RPBE predicts that the bcc Mo(110) / Nb-terminated A15 Nb3Al(001) junction (listed from the bottom up, matched at 12:3 surface cells, strained by up to 2.6%, close-packed rows parallel) (remark: the same calculation in r2SCAN missed its lab check; an idealized interface) has a W_ad (Nb3Al on Mo) of 4.28 J/m².
DFT-r2SCAN gives the hcp Ru(0001) / 7 atomic planes of N-terminated rock-salt TiN(111) / hcp Ru(0001) junction (bottom-up layer order, 9:7:9 surface meshes in the common cell, largest strain 1.6%, in-plane misorientation of close-packed rows 19° between layers 1 and 2 and 19° between layers 2 and 3) (remark: this method missed its lab check; an idealized interface) a work of adhesion between the TiN and the upper Ru of 2.58 J/m².
DFT-r2SCAN gives the coincidence interface of Cu(111) with Ta-terminated trigonal Ta2N(0001) (13:9 surface unit cells, twist angle 13.9°, in-plane strain in Ta2N of -1.2% and -1.2%) (remark: this method missed its lab check; an idealized interface) an adhesion work of 3.96 J/m².